compound, theory, remark, "log10(k1/s⁻¹), forward step, T = 200 °C", "log10(k1/s⁻¹), forward step, T = 300 °C", "log10(k1/s⁻¹), forward step, T = 400 °C", "lg(k_rev/s⁻¹) at 300 °C, site-normalised, unit coverages"
surface reaction cyclo[CH₂CHCHCH₂CHCHCHCH]ad → cyclo[CCH₂CHCHCHCHCH₂CH]ad + Had on Al/Cu-terminated θ-CuAl₂(101), harmonic transition-state theory on optB88-vdW//rev-vdW-DF2, the same calculation in rev-vdW-DF2 missed its lab check on barriers; the surface itself rearranges, 2.1, 4.0, 5.3, 3.0